Relaxed structures from a DFT study of randomly placed interstitial F atoms in CuAl2 (I4/mcm); 11.9 per 100 lattice sites

They can include metastable forms, forms that only their symmetry keeps from distorting, and reference structures, such as a clean host or a free molecule. Many lattices were held, and may come from another functional. Learned potentials proposed many of the starting structures, and made any amorphous part.

A periodic cell (140 Al, 70 Cu and 25 F atoms), relaxed in PBEsol with the lattice free:
235
Lattice="-12.1758 -6.0898 5.1486 -6.061 12.1404 -5.1321 -3.0464 -9.1324 -12.8765" pbc="T T T"
Cu -9.146 3.019 -16.761
Al -7.941 -1.22 -15.464
Al -7.543 1.548 -15.468
Al -10.324 1.11 -15.427
Cu -9.094 -3.078 -14.18
Cu -12.191 -0.04 -14.175
Cu -9.129 3.015 -14.149
Al -13.154 -2.08 -12.95
Al -16.434 -1.251 -12.964
Al -4.053 -7.086 -12.919
Al -8.159 -5.093 -12.909
Al -13.874 -4.802 -12.906
Al -4.719 -4.385 -12.907
Al -16.97 -4.312 -12.887
Al -11.116 -4.119 -12.918
F -6.016 -3.121 -12.853
Al -7.286 -1.862 -12.872
Al -10.45 -1.354 -12.915
F -9.155 -0.071 -12.866
Al -7.893 1.231 -12.866
Al -13.919 1.297 -12.892
Al -11.217 2.008 -12.906
Al -7.392 4.37 -12.858
Al -10.517 4.681 -12.884
F -15.161 -0.002 -12.815
F -18.283 -3.037 -12.709
Cu -9.146 -9.141 -11.571
Cu -18.222 -6.096 -11.589
Cu -6.07 -6.11 -11.604
Cu -15.19 -3.052 -11.595
Cu -9.109 -3.095 -11.6
Cu -12.174 -0.038 -11.582
Cu -6.056 -0.014 -11.604
Cu -9.15 3.008 -11.566
Cu -12.172 -6.106 -11.548
Al -10.129 -11.179 -10.372
Al -7.129 -10.194 -10.309
Al -11.212 -8.165 -10.281
Al -5.109 -8.191 -10.344
Al -17.217 -8.08 -10.292
Al -7.823 -7.419 -10.286
F -9.086 -6.118 -10.3
Al -10.376 -4.864 -10.289
Al -4.342 -4.781 -10.323
Al -13.482 -4.339 -10.255
Al -7.113 -4.073 -10.313
F -12.141 -3.065 -10.312
Al -4.999 -1.947 -10.315
Al -10.841 -1.765 -10.296
Al -16.862 -1.715 -10.287
Al -19.993 -1.344 -10.311
Al -7.974 -1.187 -10.294
Al -10.194 0.991 -10.27
Al -7.485 1.585 -10.278
F -12.203 2.972 -10.28
Al -7.791 4.731 -10.254
F -9.095 6.057 -10.301
Al -7.308 7.869 -10.261
Al -13.106 -10.059 -10.23
Al -14.24 -7.086 -10.225
F -3.021 -6.072 -10.22
Al -16.264 -5.07 -10.24
Al -14.169 -1.052 -10.215
Al -16.179 0.973 -10.235
Al -13.484 1.663 -10.248
Al -10.905 4.247 -10.23
Cu -12.153 -12.161 -9.074
Cu -15.201 -9.102 -9.03
Cu -9.165 -9.147 -9.041
Cu -18.234 -6.103 -8.976
Cu -12.17 -6.084 -9
Cu -6.096 -6.092 -9.035
Cu -9.108 -3.106 -8.994
Cu -15.188 -3.044 -8.966
Cu -18.227 -0.026 -9.021
Cu -12.169 -0.037 -8.96
Cu -6.065 -0.035 -8.994
Cu -15.196 3.023 -8.977
Cu -9.151 3.001 -8.954
Cu -6.042 6.085 -8.989
Al -13.516 -13.85 -7.774
Al -14.152 -11.102 -7.815
Al -11.196 -10.093 -7.848
Al -13.173 -8.105 -7.817
Al -10.225 -7.17 -7.758
Al -7.216 -8.039 -7.738
Al -16.112 -7.054 -7.725
Al -14.19 -5.117 -7.671
Al -8.138 -5.138 -7.717
Al -4.698 -4.421 -7.724
Al -16.968 -4.295 -7.709
Al -11.146 -4.141 -7.681
F -6.007 -3.165 -7.739
F -18.297 -3.04 -7.703
Al -13.178 -2.103 -7.656
Al -7.272 -1.9 -7.735
Al -10.457 -1.373 -7.677
Al -3.975 -1.002 -7.742
Al -16.107 -0.939 -7.726
F -9.155 -0.095 -7.668
Al -14.193 0.988 -7.659
Al -7.904 1.212 -7.701
Al -4.803 1.741 -7.736
Al -17.061 1.914 -7.704
F -6.122 3.046 -7.664
Al -7.782 7.392 -7.661
Al -11.253 2.026 -7.641
Al -13.205 4.019 -7.58
Al -7.427 4.378 -7.633
Al -10.401 4.776 -7.583
Cu -12.145 -12.131 -6.485
Cu -15.181 -9.092 -6.471
Cu -6.065 -0.036 -6.454
Cu -9.163 -9.128 -6.438
Cu -12.208 -6.108 -6.431
Cu -6.111 -6.099 -6.398
Cu -15.203 -3.058 -6.439
Cu -9.099 -3.095 -6.425
Cu -3.036 -3.02 -6.428
Cu -18.224 -0.014 -6.419
Cu -12.185 -0.018 -6.424
Cu -15.174 3.011 -6.391
Cu -9.139 2.992 -6.376
Cu -6.037 6.079 -6.388
Cu -9.133 9.108 -6.369
Cu -12.167 6.033 -6.33
Al -13.429 -10.375 -5.253
Al -14.287 -7.004 -5.199
Al -16.233 -5.084 -5.155
Al -13.196 -4.014 -5.209
Al -11.156 -2.015 -5.164
Al -16.853 -1.693 -5.178
Al -14.139 -1.035 -5.231
Al -16.114 0.984 -5.199
Al -4.083 0.964 -5.167
Al -13.161 2.017 -5.167
F -18.2 3.028 -5.165
F -12.158 -9.124 -5.131
Al -10.917 -7.844 -5.144
Al -7.88 -7.347 -5.099
F -9.176 -6.074 -5.145
Al -10.466 -4.757 -5.147
Al -4.369 -4.767 -5.108
Al -7.127 -4.104 -5.111
Al -5.016 -1.98 -5.144
Al -7.849 -1.344 -5.124
Al -2.137 -0.983 -5.132
Al -10.364 1.132 -5.122
Al -7.574 1.492 -5.107
Al -4.686 4.39 -5.11
Al -8.166 5.039 -5.098
Al -14.208 5.103 -5.119
Al -10.11 6.993 -5.053
Al -7.37 7.793 -5.066
F -6.084 9.085 -5.086
Al -11.212 3.973 -5.037
Cu -15.201 -9.098 -3.911
Cu -12.206 -6.079 -3.881
Cu -15.198 -3.066 -3.871
Cu -12.178 -0.046 -3.858
Cu -15.194 3.018 -3.879
Cu -3.017 3.024 -3.883
Cu -12.145 6.041 -3.854
Cu -9.129 9.092 -3.854
Cu -6.105 -6.115 -3.797
Cu -9.108 -3.099 -3.799
Cu -3.04 -3.035 -3.848
Cu -6.068 -0.054 -3.826
Cu -9.137 3.027 -3.835
Cu -6.076 6.056 -3.85
F -6.077 2.99 -2.792
Al -14.246 -5.16 -2.677
Al -13.171 4.076 -2.66
Al -14.174 7.03 -2.664
Al -13.756 -10.7 -2.605
Al -13.295 -7.966 -2.588
F -6.025 -3.157 -2.603
Al -1.065 -1.946 -2.613
Al -13.411 -1.831 -2.593
Al -10.389 -1.293 -2.605
Al -16.451 -1.243 -2.563
Al -3.982 -1.024 -2.617
F -15.157 0.033 -2.569
F -9.113 -0.026 -2.628
Al -2.04 0.941 -2.605
Al -13.863 1.34 -2.59
Al -4.756 1.716 -2.626
Al -17.2 2.075 -2.555
Al -11.184 2.118 -2.605
Al -7.336 4.303 -2.572
Al -16.178 5.037 -2.638
Al -10.117 5.117 -2.597
Al -4.003 5.116 -2.569
Al -8.15 7.074 -2.557
Al -11.156 8.091 -2.644
Al -10.173 -7.172 -2.529
Al -10.86 -4.414 -2.52
Al -4.728 -4.416 -2.476
Al -7.27 -1.88 -2.476
Al -7.849 1.251 -2.476
Al -8.139 -5.199 -2.441
F -12.111 -3.075 -2.352
Cu -12.212 -6.115 -1.286
Cu -15.216 -3.067 -1.313
Cu -6.081 -0.051 -1.268
Cu -12.129 0.003 -1.281
Cu -15.188 3.038 -1.288
Cu -9.13 3.013 -1.29
Cu -3.033 3.046 -1.334
Cu -12.164 6.077 -1.319
Cu -9.094 -3.068 -1.24
Al -16.987 4.269 -0.092
Al -10.883 -7.831 -0.005
Al -10.103 -5.072 0.011
Al -13.55 -4.42 -0.04
Al -1.853 -1.208 -0.034
Al -14.114 -1.069 0.019
F -3.128 0.05 -0.006
Al -4.407 1.35 -0.022
Al -13.409 1.733 0.035
F -12.149 3.058 0.007
Al -7.073 -4.05 0.089
Al -5.138 -2.094 0.098
Al -10.738 -1.63 0.052
Al -8.055 -1.007 0.105
Al -16.136 0.965 0.056
Al -10.048 1.023 0.111
Al -7.139 2.028 0.058
Cu -12.185 -6.093 1.248
Cu -9.11 -3.049 1.29
Cu -12.122 0.028 1.312
F -12.152 -3.035 2.369
Al -10.897 -4.328 2.509
Al -13.42 -1.759 2.529
Cu -12.192 -6.075 3.82

A periodic cell (140 Al, 70 Cu and 25 F atoms), relaxed in PBEsol with the lattice free:
235
Lattice="-3.0437 -3.0404 -12.8341 -3.0322 -15.2183 2.5675 -15.2092 3.0523 2.5614" pbc="T T T"
Cu -6.045 -6.057 -11.571
Cu -9.131 -3.036 -11.575
Cu -3.016 -3.028 -11.579
F -6.073 -2.973 -10.499
Al -10.921 -1.793 -10.365
Al -7.058 -16.176 -10.287
Al -8.186 -13.168 -10.269
Al -10.198 -11.171 -10.252
Al -7.47 -10.479 -10.257
Al -10.913 -7.901 -10.29
Al -4.636 -7.726 -10.329
Al -8.094 -7.093 -10.285
Al -10.06 -5.142 -10.311
Al -3.978 -5.062 -10.272
Al -13.412 -4.344 -10.347
Al -7.312 -4.309 -10.293
Al -14.243 -1.045 -10.299
F -12.178 -3.058 -10.224
Cu -9.145 -15.166 -9.015
Cu -12.184 -12.196 -8.981
Cu -6.101 -12.163 -9.011
Cu -15.245 -9.173 -8.988
Cu -9.139 -9.117 -8.992
Cu -18.215 -6.089 -9.025
Cu -12.14 -6.093 -9.005
Cu -6.026 -6.042 -9.025
Cu -15.179 -3.066 -9.016
Cu -9.112 -3.06 -9.031
Cu -3.031 -3.019 -9.017
F -6.109 -9.054 -7.872
Al -7.784 -16.928 -7.76
Al -7.096 -14.183 -7.796
Al -10.065 -13.12 -7.783
Al -4.872 -10.362 -7.775
F -12.214 -9.115 -7.824
Al -7.4 -7.773 -7.761
Al -8.096 -5.022 -7.758
Al -16.458 -1.294 -7.752
Al -10.88 -16.45 -7.667
Al -19.324 -14.143 -7.714
Al -13.463 -13.94 -7.709
Al -16.594 -13.546 -7.717
F -15.265 -12.251 -7.727
Al -20.31 -11.177 -7.697
Al -8.187 -11.239 -7.689
Al -10.91 -10.386 -7.722
Al -17.325 -10.12 -7.696
Al -19.287 -8.108 -7.718
Al -13.496 -7.808 -7.653
Al -16.453 -7.33 -7.699
Al -4.217 -7.244 -7.697
Al -10.097 -7.006 -7.729
F -2.94 -5.984 -7.705
Al -13.973 -4.882 -7.687
Al -11.049 -4.196 -7.727
Al -17.128 -4.112 -7.717
Al -5.113 -4.001 -7.728
Al -13.233 -2.047 -7.691
Al -7.14 -2.005 -7.709
Al -10.558 -1.482 -7.7
F -15.204 0.008 -7.718
Al -14.01 -10.932 -7.647
F -12.193 -15.216 -7.49
Cu -9.102 -15.174 -6.458
Cu -6.114 -12.163 -6.465
Cu -9.163 -9.094 -6.453
Cu -6.049 -6.043 -6.452
Cu -15.217 -15.255 -6.42
Cu -12.202 -12.156 -6.421
Cu -18.239 -12.144 -6.421
Cu -15.225 -9.176 -6.394
Cu -18.244 -6.069 -6.426
Cu -12.113 -6.127 -6.391
Cu -9.11 -3.059 -6.385
Cu -15.182 -3.043 -6.408
Cu -3.021 -3.015 -6.407
Cu -12.174 -0.032 -6.398
Al -7.368 -16.486 -5.154
Al -10.771 -13.796 -5.178
Al -20.279 -13.142 -5.207
Al -8.098 -13.128 -5.216
Al -10.207 -11.066 -5.165
Al -19.526 -10.403 -5.191
Al -7.342 -10.317 -5.176
Al -7.747 -7.454 -5.152
Al -16.165 -5.121 -5.192
Al -7.255 -4.278 -5.193
F -12.18 -3.1 -5.156
F -6.069 -15.197 -5.125
Al -16.944 -13.928 -5.105
Al -4.808 -13.894 -5.134
Al -14.163 -13.198 -5.089
Al -16.114 -11.222 -5.122
Al -4.591 -10.617 -5.131
Al -13.185 -10.155 -5.053
Al -11.229 -8.201 -5.125
Al -16.944 -7.858 -5.141
Al -4.879 -7.864 -5.11
Al -14.168 -7.155 -5.112
Al -4.01 -5.078 -5.086
Al -10.339 -4.903 -5.096
Al -13.474 -4.384 -5.108
F -6.011 -2.953 -5.119
Al -4.699 -1.657 -5.117
Al -16.862 -1.645 -5.129
Al -7.828 -1.251 -5.119
Al -14.177 -0.981 -5.103
Al -16.182 1.049 -5.133
F -9.029 -6.14 -4.992
Al -10.927 -1.801 -5.027
F -18.273 -9.096 -4.942
Cu -9.109 -15.161 -3.859
Cu -18.265 -12.17 -3.861
Cu -18.245 -6.047 -3.877
Cu -12.166 -12.166 -3.835
Cu -6.11 -12.145 -3.827
Cu -15.202 -9.148 -3.839
Cu -9.155 -9.147 -3.845
Cu -3.065 -9.105 -3.817
Cu -12.167 -6.12 -3.834
Cu -6.05 -6.043 -3.831
Cu -15.186 -3.067 -3.816
Cu -9.097 -3.03 -3.833
Cu -3.024 -3.029 -3.814
Cu -12.146 -0.025 -3.819
F -12.169 -15.203 -2.775
Al -16.263 -13.246 -2.568
F -9.129 -12.159 -2.612
Al -14.197 -11.188 -2.575
Al -16.89 -10.509 -2.567
Al -11.233 -10.136 -2.566
F -6.161 -9.047 -2.628
Al -13.157 -8.224 -2.639
Al -16.53 -7.371 -2.562
Al -10.456 -7.422 -2.558
Al -2.016 -5.022 -2.552
Al -17.273 -4.015 -2.583
Al -0.963 -2.112 -2.574
F -15.187 0.007 -2.577
Al -13.902 1.293 -2.58
Al -5.042 -16.209 -2.529
Al -7.061 -14.179 -2.53
Al -13.477 -13.924 -2.541
Al -4.32 -13.46 -2.532
Al -10.391 -13.424 -2.497
Al -7.879 -10.885 -2.504
Al -4.869 -10.32 -2.451
Al -7.446 -7.742 -2.532
Al -4.032 -6.976 -2.547
Al -13.942 -4.854 -2.519
Al -7.724 -4.686 -2.526
Al -11.102 -4.064 -2.536
Al -4.985 -4.079 -2.539
Al -13.088 -2.075 -2.492
Al -7.124 -1.953 -2.475
Al -16.476 -1.271 -2.521
Al -4.315 -1.272 -2.505
Al -10.096 -0.987 -2.452
F -15.236 -6.118 -2.433
Cu -18.249 -12.166 -1.271
Cu -12.174 -12.172 -1.286
Cu -15.205 -9.155 -1.296
Cu -9.163 -9.145 -1.258
Cu -12.165 -6.133 -1.295
Cu -15.188 -3.036 -1.278
Cu -9.091 -3.031 -1.27
Cu -3.002 -3.046 -1.258
Cu -12.156 -0.014 -1.288
Cu -6.093 0.02 -1.272
Cu -9.128 -15.185 -1.241
Cu -6.093 -12.143 -1.236
Cu -3.081 -9.098 -1.244
Cu -6.053 -6.079 -1.229
F -18.267 -9.089 -0.159
Al -13.16 -10.189 -0.055
F -9.115 -6.087 -0.051
Al -10.389 -4.82 -0.061
Al -13.179 -4.046 -0.058
Al -11.186 -2.053 -0.119
Al -8.123 -0.975 -0.053
Al -10.098 0.97 -0.098
Al -4.822 -13.931 0.047
Al -14.165 -13.184 0
Al -8.176 -13.104 -0.014
Al -16.124 -11.205 0.009
Al -10.142 -11.181 0.036
Al -11.214 -8.263 -0.009
Al -5.135 -8.202 0.028
Al -16.956 -7.83 0.021
Al -13.87 -7.46 -0.028
Al -1.812 -7.319 0.045
Al -4.304 -4.776 0.015
Al -16.586 -4.679 -0.015
Al -7.003 -3.909 0.029
Al -5.087 -2.002 0.013
Al -1.661 -1.323 -0.014
Al -14.193 -1.043 -0.011
Al -13.443 1.733 0.02
Al -11.182 -14.22 0.087
Al -4.067 -11.161 0.116
Al -7.101 -10.145 0.095
Al -7.863 -7.372 0.063
F -6.088 -15.206 0.229
F -3.062 -6.059 0.275
Cu -12.175 -12.18 1.247
Cu -12.162 -6.113 1.235
Cu -9.093 -3.036 1.239
Cu -12.122 -0.029 1.244
Cu -18.232 -12.16 1.307
Cu -6.09 -12.137 1.308
Cu -15.227 -9.164 1.27
Cu -9.147 -9.144 1.273
Cu -3.064 -9.133 1.306
Cu -6.091 -6.069 1.289
Cu -15.183 -3.038 1.279
F -15.25 -6.109 2.38
Al -7.503 -13.779 2.535
Al -10.191 -13.161 2.458
Al -8.165 -11.107 2.515
Al -13.927 -10.913 2.504
Al -11.134 -10.189 2.477
Al -10.414 -7.41 2.539
Al -13.936 -4.873 2.507
Al -10.782 -4.448 2.546
Al -13.386 -1.784 2.53
Al -16.105 -0.94 2.462
Al -14.142 1.031 2.545
F -15.206 -12.19 2.592
Al -17.272 -10.108 2.617
Al -13.156 -8.173 2.551
Al -16.532 -7.398 2.619
F -12.095 -3.115 2.621
Cu -12.155 -12.197 3.803
Cu -18.227 -12.144 3.847
Cu -15.201 -9.11 3.834

A periodic cell (140 Al, 70 Cu and 25 F atoms), relaxed in PBEsol with the lattice free:
235
Lattice="12.1882 -6.0862 -0.0039 -3.0593 -9.1455 12.8128 -3.052 -9.1475 -12.8129" pbc="T T T"
Cu 9.093 -15.195 -11.53
Al 7.025 -14.205 -10.256
Al 4.023 -13.216 -10.275
Al 1.994 -11.207 -10.285
Al -0.988 -10.172 -10.274
Cu 3.067 -15.205 -8.973
Cu 9.129 -15.212 -8.98
Cu 0.008 -12.196 -8.959
Cu 6.079 -12.204 -8.975
Cu 3.028 -9.126 -8.972
F -3.062 -12.238 -7.965
Al 4.425 -16.896 -7.715
Al 7.102 -16.153 -7.663
Al 5.106 -14.177 -7.728
Al 2.147 -13.159 -7.744
Al 8.082 -13.209 -7.68
Al -1.834 -10.927 -7.674
Al 1.294 -10.444 -7.703
F -0.032 -9.126 -7.681
Al 1.735 -7.391 -7.688
Al -1.232 -14.002 -7.617
Al 4.027 -11.253 -7.626
Al 7.367 -10.422 -7.628
Al -1.353 -7.81 -7.633
Cu 6.107 -18.244 -6.403
Cu 3.075 -15.196 -6.399
Cu 9.127 -15.248 -6.389
Cu -0.02 -12.157 -6.414
Cu 6.07 -12.188 -6.414
Cu 3.041 -9.128 -6.426
Cu 0.009 -6.09 -6.368
F 2.999 -18.243 -5.264
Al 8.25 -17.319 -5.17
Al 7.367 -13.936 -5.151
Al 1.364 -13.831 -5.162
Al 4.024 -13.065 -5.219
Al 5.067 -10.14 -5.177
Al 7.063 -8.165 -5.154
Al 7.413 -20.03 -5.119
Al 1.685 -16.981 -5.103
Al 4.863 -16.446 -5.079
Al -2.015 -13.201 -5.107
Al 8.164 -11.159 -5.121
Al 2.05 -11.12 -5.127
Al 1.006 -8.127 -5.05
Al -2.049 -7.054 -5.081
Al 4.081 -7.129 -5.093
Al -0.986 -4.068 -5.056
Al -0.974 -10.119 -5.046
F 6.119 -15.197 -4.808
Cu 6.066 -18.299 -3.857
Cu 0.006 -12.186 -3.873
Cu 6.069 -12.149 -3.882
Cu -3.034 -9.143 -3.866
Cu 3.047 -9.144 -3.892
Cu -0.012 -6.093 -3.858
Cu -3.092 -15.287 -3.825
Cu 3.02 -15.224 -3.85
Cu 9.123 -9.113 -3.839
F -0.014 -15.274 -2.712
Al -1.981 -11.17 -2.675
Al 10.144 -11.211 -2.677
Al 3.982 -11.133 -2.667
Al 0.991 -10.122 -2.701
Al -1 -8.138 -2.691
Al 2.024 -7.08 -2.697
Al 0.955 -4.061 -2.653
Al 4.069 -17.297 -2.573
Al 7.524 -16.692 -2.615
Al -1.283 -13.968 -2.603
Al 4.618 -13.768 -2.606
Al -4.122 -13.308 -2.561
Al 8.15 -13.202 -2.645
Al 1.993 -13.117 -2.565
Al 7.381 -10.416 -2.617
F 6.101 -9.13 -2.55
Al 4.81 -7.861 -2.619
Al 3.994 -5.106 -2.648
Al 5.04 -20.315 -2.513
Al 2.081 -19.301 -2.534
Al -1.821 -17.054 -2.456
Al 1.304 -16.56 -2.523
Al 11.141 -8.136 -2.547
Al 8.212 -7.072 -2.476
Al -5.169 -16.214 -2.439
Cu 3.005 -21.32 -1.254
Cu 6.09 -18.3 -1.285
Cu -3.056 -15.264 -1.276
Cu 3.005 -15.217 -1.265
Cu -0.012 -12.199 -1.312
Cu 6.076 -12.17 -1.32
Cu 3.023 -9.152 -1.349
Cu -3.045 -9.142 -1.321
Cu 9.161 -9.116 -1.29
Cu -0.008 -6.079 -1.331
Cu 6.078 -6.067 -1.304
Cu 3.059 -3.057 -1.278
Cu -0.017 -18.318 -1.242
F 6.089 -15.236 -0.249
Al 7.074 -20.425 -0.073
Al 4.793 -16.527 -0.055
Al 1.769 -10.933 -0.102
Al 1.289 -7.871 -0.093
Al -1.807 -7.33 -0.111
Al 10.063 -7.001 -0.068
Al 1.836 -4.839 -0.11
Al 5.07 -22.363 -0.043
Al 0.939 -20.392 0.008
Al 4.32 -19.611 -0.02
Al -4.07 -17.245 0.043
Al 7.878 -17.055 0.035
Al 7.358 -13.925 -0.019
Al -1.74 -13.555 0.013
F -3.011 -12.235 -0.009
F 3.046 -12.187 0
F 9.076 -12.125 -0.014
Al 7.764 -10.792 -0.006
Al -1.288 -10.448 -0.04
Al 5.051 -10.162 -0.023
Al 7.179 -8.028 -0.007
Al 4.414 -7.428 -0.034
F 3.08 -6.166 -0.013
Al 8.11 -5.059 0.026
Al -1.256 -4.24 -0.046
Al 5.149 -4.017 0.041
Al -2.019 -19.309 0.101
Al 1.726 -17.031 0.055
Al -1.037 -16.281 0.121
Al 0.961 -14.286 0.082
Al 4.31 -13.453 0.061
F -0.014 -9.144 0.134
Al 1.313 -1.715 0.056
F 3.059 -18.282 0.198
F 0.049 -3.023 0.274
Cu 9.12 -15.216 1.242
Cu 3.048 -9.178 1.249
Cu -0.012 -6.09 1.222
Cu 3.029 -21.352 1.289
Cu -0.023 -18.317 1.315
Cu 6.108 -18.3 1.272
Cu -3.089 -15.229 1.296
Cu 3.052 -15.238 1.299
Cu 0 -12.196 1.274
Cu 6.083 -12.196 1.3
Cu 9.138 -9.112 1.286
Cu 6.11 -6.069 1.273
Cu 3.078 -3.077 1.278
Al -2.061 -17.311 2.485
Al -4.834 -16.511 2.545
Al 0.974 -16.238 2.531
Al -1.047 -14.213 2.535
Al 4.781 -7.832 2.545
Al 10.789 -7.706 2.547
Al 1.912 -7.3 2.533
Al 8.146 -6.975 2.487
F 6.085 -21.298 2.593
Al 4.792 -20.039 2.575
Al 1.627 -19.683 2.579
Al 4.494 -16.842 2.597
Al 7.189 -16.263 2.588
Al 2.013 -13.264 2.573
Al -4.021 -13.171 2.577
Al 8.104 -13.185 2.649
Al 4.038 -11.275 2.578
Al -1.993 -11.127 2.563
Al 10.171 -11.129 2.573
Al 1.371 -10.547 2.583
Al 7.341 -10.383 2.596
Al -1.373 -7.779 2.558
Al 4.202 -5.01 2.566
Al 1.533 -4.592 2.552
Al 5.108 -14.178 2.66
F 6.062 -9.11 2.659
Cu 3.027 -15.227 3.842
Cu 9.127 -15.217 3.841
Cu 9.135 -9.1 3.821
Cu 0.006 -6.114 3.838
Cu 6.108 -18.304 3.858
Cu -3.071 -15.231 3.861
Cu -0.025 -12.207 3.862
Cu 6.079 -12.18 3.852
Cu 3.05 -9.169 3.851
F 3.056 -18.302 4.825
F -0.033 -9.17 4.964
Al 1.801 -17.053 5.129
Al 7.791 -16.939 5.124
F -0.021 -15.241 5.143
Al 7.072 -14.181 5.065
Al 1.294 -13.95 5.129
Al -1.831 -13.463 5.15
Al 4.057 -13.203 5.095
F -3.094 -12.154 5.134
Al 8.074 -11.14 5.098
Al 4.797 -10.47 5.141
Al 1.239 -7.92 5.087
Al 4.403 -7.413 5.125
Al -2.173 -7.055 5.114
Al -1.336 -4.344 5.094
Al 7.048 -20.329 5.229
Al 5.098 -16.147 5.16
Al 2.082 -11.258 5.196
Al -1.303 -10.409 5.153
F 3.08 -6.157 5.281
Cu 6.068 -18.267 6.431
Cu 3.038 -15.266 6.395
Cu 9.124 -15.215 6.423
Cu -0.045 -12.21 6.413
Cu 6.093 -12.194 6.42
Cu 3.022 -9.177 6.406
Cu -0.027 -6.119 6.394
Al 4.753 -13.946 7.649
Al 7.376 -16.536 7.741
F 6.081 -15.227 7.717
Al 7.865 -13.461 7.707
Al 1.964 -13.233 7.674
F 9.142 -12.162 7.699
Al -2.02 -11.186 7.749
Al 3.95 -11.223 7.689
Al 7.317 -10.385 7.696
Al 1.035 -10.297 7.673
Al -1.103 -8.176 7.695
Al 1.549 -7.594 7.706
Al -1.015 -14.233 7.787
Cu 3.063 -15.256 8.964
Cu 9.114 -15.195 9.017
Cu -0.01 -12.205 8.988
Cu 6.076 -12.178 8.971
Cu 3.03 -9.192 9.006
F 3.066 -12.25 10.218
F -0.05 -9.187 10.241
Al 4.372 -13.508 10.282
Al 1.799 -10.981 10.303
Al -1.356 -10.463 10.26
Al 7.131 -14.197 10.357
Cu 9.122 -15.244 11.568
